At the DFT (PBEsol) level, CrFe2Cu (I4/mmm) (remark: doubtful) shows a lowest zone-center optical phonon frequency (negative if imaginary) of 170.7 cm⁻¹. At the r2SCAN meta-GGA level, SrPtF6 (Fm-3m) (remark: doubtful) shows an average electron effective mass of 1.62 m_0. According to SCAN+rVV10, cubic double perovskite Pb2ScNbO6 has an average volume per atom of 13 A^3/atom. According to optB88-vdW, WAu5 (P-62m) has a mean density of states in a window of roughly ±0.2 eV centred on E_F of 0.630 states/eV per atom. At the r2SCAN meta-GGA level, SiGe5 (P21/m) shows a calculated bandgap energy of 0.5 eV. According to r2SCAN+SOC, Zr2SiC (P6_3/mmc) has an average volume per atom of 16 A^3/atom. According to PET-OMat-S (machine-learned potential), Ti10ON (P-1) (ε = +2% along [001], all other strain components zero) has an energy relative to the unstrained structure of 4.148 meV atom⁻¹ and an axial stress under uniaxial loading (tensile positive) of 4.325 GPa. At the r2SCAN meta-GGA level, Gd2MoO2 (I4/mmm) (+2% uniaxial strain along [001]) shows a magnetic moment of 3.6 μ_B/atom. According to r2SCAN meta-GGA, PbGeTe6 (P4/mmm) (+0.8% equibiaxial strain in (110)) has a mean density of states in a window of roughly ±0.2 eV centred on E_F of 0.385 states/eV per atom and a mean biaxial stress (tension positive) of 0.325 GPa. According to MACE-MPA-0 (machine-learned potential), BaOsGeO6 (P-31m) has a formation energy of -1.8 eV per atom. At the DFT (PBEsol) level, Ti2ReIr2CoAl2 (P-4m2) shows a density of 11.87 g/cm^3, a mean nearest-neighbour (NN) spacing of 2.599 Å, a unit-cell edge length a of 4.250 Å, a lattice parameter c of 6.033 Å and a mean bond length between the Re site and its 8 nearest neighbours of 2.613 Å. According to DFT-LDA, Mo2AuSe4 (Fd-3m) (on the lattice of Cr2AuSe4) has a mean density of states in a window of roughly ±0.4 eV centred on E_F of 1.038 states/eV per atom, a spin polarization P close to the Fermi level of 6.93 % and a highest spin moment of any atom of 0.261 μB. At the r2SCAN meta-GGA level, CrP2Se6 (R3) (+3% equibiaxial strain in (0001)) shows a mean density of states in a window of roughly ±0.2 eV centred on E_F of 0.502 states/eV per atom, a spin polarization P close to the Fermi level of 90.55 % and a highest spin moment of any atom of 2.943 μB. At the DFT (PBEsol) level, LiTaSe3 (R3c) (remark: doubtful) shows a mean high-frequency relative permittivity of 21.99 and an orientationally averaged refractive index in the long-wavelength limit of 4.689. According to PET-OMat-S (machine-learned potential), MnPtFe4 (Cmmm) has a K_0 of 141 GPa. According to mBEEF, Mg2Au2Ga (Immm) (+1% equibiaxial strain in (010)) has an average volume per atom of 19 A^3/atom.